Q: What does r2SCANh give for SrWON2 (Pc)?
A: The volume is 13 Å³/atom.

Q: What does r²SCAN give for HfTaCN (R-3m)?
A: The computed band gap is 0.0 eV.